{"formula": "Pt6FeMg", "sg": "Fm-3m", "xc": "r2SCAN", "elastic shear modulus [GPa]": 94, "elastic modulus (E) [GPa]": 248}
{"formula": "Ni2La3Ge2", "sg": "Immm", "xc": "PBEsol", "density ρ [g/cm3]": 7.08, "energy above the convex hull of competing phases [meV/atom]": 38, "N(E_F) [per eV per atom]": 0.93}
{"formula": "Zr3C2Bi", "sg": "P63/mmc", "xc": "r2SCAN", "average volume per atom [Å^3/atom]": 16.8}
{"formula": "Ce3Si2", "sg": "P4/mbm", "xc": "r2SCAN", "calculated energy band gap [eV]": 0.00}
{"formula": "Ho2CTe(10-11) slab", "sg": "P63/mmc", "xc": "r2SCAN+rVV10", "surface energy [J m-2]": 1.22}
{"formula": "Fe4ZrAs2", "sg": "P42/mnm", "xc": "r2SCAN", "average volume per atom [Å^3/atom]": 14.1}
{"formula": "InCu3", "sg": "P63/mmc", "xc": "the RPA on formation and cohesion (on r2SCAN's orbitals)", "remark": "from fcc In", "RPA energy of formation ΔE_f [eV/atom]": -0.047}
{"formula": "Mg3Ga2Se6", "sg": "R3", "xc": "a learned potential, quasi-harmonic to first order, on a structure that the potential relaxed and DFT didn't", "MLIP-predicted c-axis CTE at 300 K [ppm/°C]": 4.0}